Calculated properties

At the PBEsol level, MnO [P63mc] shows a reflectance at 589 nm of 11.94 %, a refractive index at 589 nm of 1.832, an extinction coefficient at 589 nm of 0.550, a refractive index at 193 nm of 2.186 and an extinction coefficient at 193 nm of 1.685. As measured, MnO (Fm-3m) has a refractive index of 2.18 (at 589 nm).

At the SCAN+rVV10 level, Rb<sub>2</sub>SnClBr<sub>5</sub> [I4mm] shows a reflectance at 589 nm of 12.15 %, a refractive index at 589 nm of 2.069, an extinction coefficient at 589 nm of 0.036, a refractive index at 193 nm of 2.114 and an extinction coefficient at 193 nm of 0.805.

At the SCAN+rVV10 level, Hf<sub>2</sub>VSi<sub>2</sub> [P4/mbm] shows a reflectance at 589 nm of 50.89 %, a refractive index at 589 nm of 3.313, an extinction coefficient at 589 nm of 2.895, a refractive index at 193 nm of 2.210 and an extinction coefficient at 193 nm of 2.420.

At the HSE12 level, ordered HgSe<sub>0.75</sub>S<sub>0.25</sub> [Cm] (remark: doubtful: the cells may differ in a second way, such as a distortion that only some of them made, so their differences needn't come from the stated change) shows a reflectance at 589 nm of 24.00 %.